c-indium oxide, F interstitial (F_{i}), net spin 1 μB at charge 0 and 0 μB at charge -1 | DFT-HSE06 (remark: one vibration describes it poorly; such values missed their lab check) | 1D effective phonon energy ħΩ, charge 0, 0/-1 CCD: 20 meV | electron–phonon coupling strength (Huang–Rhys factor) in charge state -1, from the geometry of charge state 0: 59 | 1D effective phonon energy ħΩ, charge -1, 0/-1 CCD: 27 meV
InGaZnO4 (P2/m), Li on Zn's site next to N on O's site, with its cations ordered, on the O site with 2 Ga + 2 Zn neighbours at a mean 2.03 Å, net spin 1 μB at charge +3 and 2 μB at charge +2, in a metastable form at charge +3 | HISS (remark: it has rearranged away from the named sites; one charge is never the lowest (negative U); such values missed their lab check) | 1D effective phonon energy ħΩ, charge +3, +3/+2 CCD: 33 meV | E_rel (q = +2, from the q = +3 geometry): 1.71 eV | electron–phonon coupling strength (Huang–Rhys factor) in charge state +2, from the geometry of charge state +3: 44 | 1D effective phonon energy ħΩ, charge +2, +3/+2 CCD: 36 meV | luminescence band width at 0 K for capture of an electron by the defect with charge +3: 0.61 eV
monoclinic zirconia (#14), Ga substituting for Zr (Ga_{Zr}), net spin 2 μB at charge +1 and 1 μB at charge 0, in a metastable form at charge +1 | HISS (remark: the same atoms are lower as another defect; such values missed their lab check) | 1D effective phonon energy ħΩ, charge +1, +1/0 CCD: 34 meV | E_rel (q = 0, from the q = +1 geometry): 1.44 eV | electron–phonon coupling strength (Huang–Rhys factor) in charge state 0, from the geometry of charge state +1: 35 | 1D effective phonon energy ħΩ, charge 0, +1/0 CCD: 37 meV | luminescence band width at 0 K for capture of an electron by the defect with charge +1: 0.59 eV
cubic yttrium oxide, Ti substituting for Y (Ti_{Y}), on the Y site with 6 O neighbours at a mean 2.28 Å, net spin 1 μB at charge +2 and 0 μB at charge +1, in a metastable form at charge +1 | DFT-HSE06 (remark: such values missed their lab check) | 1D effective phonon energy ħΩ, charge +2, +2/+1 CCD: 29 meV | E_rel (q = +1, from the q = +2 geometry): 1.37 eV | electron–phonon coupling strength (Huang–Rhys factor) in charge state +1, from the geometry of charge state +2: 40 | 1D effective phonon energy ħΩ, charge +1, +2/+1 CCD: 30 meV | luminescence band width at 0 K for capture of an electron by the defect with charge +2: 0.51 eV
zinc-blende silicon carbide, Mg substituting for Si (Mg_{Si}), net spin 1 μB at charge -1 and 0 μB at charge -2 | DFT-r2SCAN (remark: such values missed their lab check) | 1D effective phonon energy ħΩ, charge -1, -1/-2 CCD: 60 meV | E_rel (q = -2, from the q = -1 geometry): 0.36 eV | electron–phonon coupling strength (Huang–Rhys factor) in charge state -2, from the geometry of charge state -1: 4.6 | 1D effective phonon energy ħΩ, charge -2, -1/-2 CCD: 69 meV
hexagonal gallium nitride, Be–Zn defect pair (Be_{Ga}–Zn_{Ga}), net spin 1 μB at charge +1 and 0 μB at charge 0 | DD-r²SCAN (remark: one charge is never the lowest (negative U); such values missed their lab check) | 1D effective phonon energy ħΩ, charge +1, +1/0 CCD: 52 meV | E_rel (q = 0, from the q = +1 geometry): 1.17 eV | electron–phonon coupling strength (Huang–Rhys factor) in charge state 0, from the geometry of charge state +1: 25 | 1D effective phonon energy ħΩ, charge 0, +1/0 CCD: 44 meV | luminescence band width at 0 K for capture of an electron by the defect with charge +1: 0.58 eV
rutile titanium dioxide, Co substituting for Ti (Co_{Ti}), net spin 2 μB at charge +1 and 1 μB at charge 0 | DFT-r2SCAN (remark: one charge is never the lowest (negative U); the same atoms are lower as another defect; one charge would lose its carrier to a band; depends on the cell's size; such values missed their lab check) | 1D effective phonon energy ħΩ, charge +1, +1/0 CCD: 23 meV | E_rel (q = 0, from the q = +1 geometry): 0.62 eV | electron–phonon coupling strength (Huang–Rhys factor) in charge state 0, from the geometry of charge state +1: 19 | 1D effective phonon energy ħΩ, charge 0, +1/0 CCD: 22 meV | luminescence band width at 0 K for capture of an electron by the defect with charge +1: 0.42 eV
periclase (magnesium oxide), C substituting for O (C_{O}), net spin 2 μB at charge +2 and 3 μB at charge +1 | DD-r²SCAN (remark: one charge is never the lowest (negative U); one vibration describes it poorly; such values missed their lab check) | 1D effective phonon energy ħΩ, charge +2, +2/+1 CCD: 124 meV | electron–phonon coupling strength (Huang–Rhys factor) in charge state +1, from the geometry of charge state +2: 100 | 1D effective phonon energy ħΩ, charge +1, +2/+1 CCD: 49 meV